Calculated properties

With DD-RSH-CAM, we obtain for Ti_Zn in S3SeZn4 (space group P-43m, cubic) (atomically ordered alloy) (remark: this method missed its lab check) a highest stable charge of 2 e and a lowest stable charge of 0.00 e.
With DD-RSH-CAM, we obtain for Ga_Sn in inverse spinel zinc orthostannate (space group P4122, tetragonal) (remark: a further charge may be stable; this method missed its lab check) a highest stable charge of 1 e and a lowest stable charge of -1 e.
With HSE, we obtain for Sn_In in Al3InP4 (space group P-43m, cubic) (atomically ordered alloy) (remark: a further charge may be stable; this method missed its lab check) a highest stable charge of 1 e and a lowest stable charge of 0.00 e.
With r²SCAN with HSE06 band edges, we obtain for Sr on Ga's site in Ga3AlP4 (space group P-43m) (an ordered alloy) (remark: a charge may not be stable; this method missed its lab check) a highest stable charge of 1 e.
Calculations on vanadium on the titanium site in Pb2ZrTiO6 (PZT 50/50) (space group R3m, rhombohedral) with r²SCAN with HSE06 band edges (remark: a further charge may be stable; this method missed its lab check) yield a highest stable charge of 1 e and a lowest stable charge of -2 e.
Calculations on Er on Zn's site in ZnTe (space group F-43m) with HSE (remark: the carriers may be the host's own; this method missed its lab check) yield a highest stable charge of 1 e.
Calculations on W_Zr in zircon (ZrSiO4) with HSE yield a highest stable charge of 2 e.
With HSE, we obtain for Rh_Ti in tetragonal lead titanate (space group P4mm, tetragonal) a highest stable charge of 1 e.
With r²SCAN with HSE06 band edges, we obtain for Au_i in C-type scandium oxide (remark: a lower state may be missing; a charge may not be stable; the carriers may be the host's own) a highest stable charge of 5 e.
Calculations on K_i in cubic dysprosium oxide with r²SCAN with HSE06 band edges (remark: a lower state may be missing; a further charge may be stable) yield a highest stable charge of 1 e and a lowest stable charge of 0.00 e.
Calculations on Sr on Sb's site in BiSbTe3 (space group P2/m) (an ordered alloy) with HSE (remark: this method missed its lab check) yield a highest stable charge of 0.00 e and a lowest stable charge of -1 e.
Calculations on interstitial B in zinc-blende GaP (space group F-43m) with HSE (remark: a charge may not be stable; a lower state may be missing; a further charge may be stable; this method missed its lab check) yield a highest stable charge of 3 e.
Calculations on W_i in rhombohedral bismuth telluride with HSE (remark: a lower state may be missing; a further charge may be stable; this method missed its lab check) yield a highest stable charge of 3 e and a lowest stable charge of 0.00 e.
With DD-RSH-CAM, we obtain for Ar_i in rhombohedral yttrium oxyfluoride (space group R-3m, rhombohedral) (remark: a lower state may be missing; the carriers may be the host's own; a charge may not be stable; a further charge may be stable; this method missed its lab check) a highest stable charge of 1 e and a lowest stable charge of -2 e.
With HSE, we obtain for Pt_i in cubic boron arsenide (space group F-43m, cubic) (remark: a lower state may be missing; a further charge may be stable; this method missed its lab check) a highest stable charge of 1 e and a lowest stable charge of 0.00 e.
With HSE, we obtain for interstitial Mn in GaAlSb2 (space group P-4m2) (an ordered alloy) (remark: a lower state may be missing; a further charge may be stable; this method missed its lab check) a highest stable charge of 2 e and a lowest stable charge of 0.00 e.
With r²SCAN+rVV10 with HSE06 band edges, we obtain for Be_Al in AlAs4In3 (space group P-43m, cubic) (atomically ordered alloy) (remark: this method missed its lab check) a highest stable charge of 0.00 e and a lowest stable charge of -1 e.
Calculations on N on O's site in rhombohedral LaAlO3 (space group R-3c) with DD-RSH-CAM (remark: a further charge may be stable; this method missed its lab check) yield a highest stable charge of 3 e and a lowest stable charge of -1 e.
With r²SCAN+rVV10 with HSE06 band edges, we obtain for interstitial Ti in rock-salt PbSe (space group Fm-3m) (remark: a lower state may be missing; a further charge may be stable; this method missed its lab check) a highest stable charge of 4 e and a lowest stable charge of 1 e.
Calculations on Mn on Ta's site in Ta3N5 (space group Cmcm) (on the 8f site with 6 N neighbours at a mean 2.09 Å) with DD-RSH-CAM (remark: a charge may not be stable; a further charge may be stable; this method missed its lab check) yield a highest stable charge of 2 e.
With r²SCAN with HSE06 band edges, we obtain for Ar_i in rhombohedral barium titanate (remark: the carriers may be the host's own; a lower state may be missing; the guest may have taken a host atom's site; a further charge may be stable) a highest stable charge of 3 e.
Calculations on Si_As in Al2AsSb (space group P-4m2, tetragonal) (atomically ordered alloy) with DD-RSH-CAM (remark: this method missed its lab check) yield a highest stable charge of 0.00 e and a lowest stable charge of -1 e.
Calculations on Bi_Nb in rhombohedral lithium niobate (space group R3c, rhombohedral) with HSE (remark: the carriers may be the host's own; a charge may not be stable) yield a highest stable charge of 4 e.
With DD-RSH-CAM, we obtain for Cu_Hf in HfZrO4 (HZO) (space group P-1, triclinic) (atomically ordered alloy) (remark: a further charge may be stable; this method missed its lab check) a highest stable charge of 1 e.
With DD-RSH-CAM, we obtain for Nb_Cd in CdTe (cadmium telluride) (remark: a charge may not be stable) a highest stable charge of 2 e.
Calculations on Hf_Si in Si2CN4 (silicon carbodiimide nitride) (space group Aea2, orthorhombic) with r²SCAN with HSE06 band edges (remark: a further charge may be stable) yield a highest stable charge of 0.00 e.
With r²SCAN with HSE06 band edges, we obtain for Br on As's site in InAl3As4 (space group P-43m) (an ordered alloy) a highest stable charge of 2 e and a lowest stable charge of 0.00 e.
With DD-RSH-CAM, we obtain for interstitial Ti in Ga7AlAs8 (space group F-43m) (an ordered alloy) (remark: a lower state may be missing; a further charge may be stable; this method missed its lab check) a highest stable charge of 2 e and a lowest stable charge of 0.00 e.
With r²SCAN+rVV10 with HSE06 band edges, we obtain for Ca_In in InSb (indium antimonide) (remark: this method missed its lab check) a highest stable charge of 0.00 e and a lowest stable charge of -1 e.
With HSE, we obtain for Ta_Si in HfSiO4 (hafnium silicate) (space group I41/amd, tetragonal) (remark: a further charge may be stable; this method missed its lab check) a highest stable charge of 1 e.
With r²SCAN with HSE06 band edges, we obtain for Na_Ti in cubic strontium titanate (space group Pm-3m, cubic) (remark: a charge may not be stable; a further charge may be stable) a highest stable charge of 1 e.
Calculations on In_Mg in MgSe8Zn7 (space group F-43m, cubic) (atomically ordered alloy) with r²SCAN with HSE06 band edges (remark: this method missed its lab check) yield a highest stable charge of 1 e and a lowest stable charge of 0.00 e.